{"compound": "Mg4Cd2Te3S3", "space_group": "P1", "method": "r²SCAN", "effective mass of electrons [m₀]": 0.22}
{"compound": "Y2W2S9", "space_group": "P-1", "method": "r²SCAN", "effective mass of electrons [m₀]": 0.66}
{"compound": "Mg3BeP2N6", "space_group": "P1", "method": "r²SCAN", "remark": "doubtful", "effective mass of electrons [m₀]": 0.56}
{"compound": "Mg2Hg2ZnS5", "space_group": "Cm", "method": "AM05+U", "effective mass of electrons [m₀]": 0.18}
{"compound": "W2MoS5Se", "space_group": "Cm", "method": "rVV10", "remark": "doubtful", "effective mass of electrons [m₀]": 0.67}
{"compound": "Be2TeSe", "space_group": "Cmmm", "method": "LDA", "effective mass of electrons [m₀]": 0.44}
{"compound": "Cs2Ag2SeTe", "space_group": "P4mm", "method": "HLE17", "effective mass of electrons [m₀]": 0.27}
{"compound": "Pb3Zn2STe4", "space_group": "Cm", "method": "LDA", "remark": "doubtful", "effective mass of electrons [m₀]": 0.34}
{"compound": "Ca3Sn2O7", "space_group": "Cmmm", "method": "r²SCAN", "effective mass of electrons [m₀]": 0.31}
{"compound": "MgCdZn5O7", "space_group": "R3m", "method": "PBEsol", "effective mass of electrons [m₀]": 0.13}
{"compound": "AgCuMgSiTe4", "space_group": "I-4", "method": "r²SCAN+rVV10", "remark": "doubtful", "effective mass of electrons [m₀]": 0.15}
{"compound": "Mg3ZnSe2Te2", "space_group": "Amm2", "method": "r²SCAN", "effective mass of electrons [m₀]": 0.19}
{"compound": "Ba2Ag2SeTeH2", "space_group": "P4mm", "method": "HISS+SOC", "effective mass of electrons [m₀]": 0.26}
{"compound": "AlZn2SbSO5", "space_group": "P1", "method": "PBEsol", "effective mass of electrons [m₀]": 0.22}
{"compound": "PtHgF6", "space_group": "R-3", "method": "TASK", "effective mass of electrons [m₀]": 1.84}
{"compound": "Y4Al3N7", "space_group": "R3m", "method": "r²SCAN", "effective mass of electrons [m₀]": 0.34}